Task: estimate the transition-state theory on RPBE//r²SCAN+rVV10 result for the reaction H* + H* → H2(g) (recombinative desorption) at two bonded surface atoms (Al-H and N-H) on otherwise clean AlN(11-20) surface (1.07 nm² surface cell) (remark: r2SCAN+rVV10 missed its lab check on barriers).
Answer: log10 k (k in s⁻¹) at 1100 °C 7.9, log10 k (k in s⁻¹) at 1350 °C 8.7 and log10 k (k in s⁻¹) at 1600 °C 9.3

Task: estimate the r²SCAN+rVV10 result for SiH2(NHtBu)2 adsorbed on α-cristobalite SiO2(101) with 2.4 OSiMe3 and 2.4 OH per nm² (molecular adsorbate, areal density 0.61 nm⁻²) (remark: distant slab atoms move, so it may depend on the cell's size; one of several forms of this termination).
Answer: d_min(Si_ads···H_surf), nonbonded 2.94 angstrom

Q: What does r²SCAN+rVV10 give for a substrate-free TiO2 film (tetragonal rutile, P42/mnm) with (100) orientation and 6 layers of cations (3 adsorbed HCl per face in a 2×2 cell (54 Å²)) (remark: not checked against measurements; sensitive to the arrangement of H)?
A: The average bond length d_avg of O coordinated to 3 metal atoms at the surface with lower E_vac is 1.97 angstrom, the average Bader charge of 3-fold cation-coordinated oxygen at the lower-vacuum-level surface is -1.18 e, the mean d(cation–OH) for OH bonded to 2 cations on the face with lower E_vac is 1.95 angstrom, the average Bader charge of OH bonded to 2 cations on the surface with the lower vacuum level is -0.57 e, the average bond distance d_avg on the lower-vacuum-level face for H2O coordinated by 1 cation is 2.09 angstrom and the average Bader charge of H2O bonded to 1 cation on the surface with the lower vacuum level is 0.05 e.

Q: What does RPBE give for Ga on Ni's site in Ni (Fm-3m)?
A: The local moment of the impurity atom is -0.1 μB and the change in total magnetic moment due to the defect is -2.2 μB.

Task: estimate the r²SCAN result for Sc occupying an Al site at the coincidence-site-lattice Σ3 (112)[1-10] symmetric tilt boundary in L1_2 Al3Sc (substituting on the most compressed Al site, one antisite atom per 1.64 nm²) (remark: not checked against measurements).
Answer: impurity segregation energy with respect to a substitutional lattice site in bulk Al3Sc (negative if bound) -0.46 eV

Task: estimate the LAK on r²SCAN geometries result for an H atom (neighbours Zn at 1.67 Å (which has 4 O), In at 1.91 Å (5 O); nearest O at 2.31 and 2.31 Å) with the most spin in its sphere at interstitial H (charge 0; as H on metal; nearest metals Zn at 1.7 Å, In at 1.9 Å, Ga at 2.8 Å, Zn at 2.8 Å and In at 2.9 Å) in amorphous InGaZnO4 (remark: a learned potential made the glass; the structure isn't a minimum in HSE06; this form is never the stable one in HSE06).
Answer: s-channel spin population in the atom's projector augmented-wave sphere 0.148 electrons

Q: What does PBE0-D3(BJ)//ωB97X-D3(BJ) give for the gas-phase dissociative ionization e⁻ + GeMe3 → GeMe2 + CH3⁺ + 2 e⁻ (remark: not checked against measurements; a structure keeps a stray imaginary mode)?
A: The thermochemical threshold Eth(0 K) is 12.11 eV.

Q: What does HSE give for silver replacing tin in inverse spinel dizinc stannate (P4122)?
A: The highest stable charge state is 1 e and the lower end of the stable charge-state range is -2 e.